Computed values

Compound & System & Method & Remark & Quadrupole coupling C_Q of ¹¹⁵In [MHz] \\
\hline
underdense amorphous InGaZnO4 of density 5.24 g/cm³ & In atom (bonded to 5 O; 3.05 Å from the defect) at an O vacancy (charge +2; the missing O was bonded to 1 In, 1 Ga and 1 Zn; nearest metals In at 2.3 Å, Zn at 2.4 Å, Ga at 2.8 Å, In at 3.1 Å and Ga at 3.4 Å) & HSE06 on r2SCAN geometries & such values missed their lab check, which had only other elements; a learned potential made the glass & 194 \\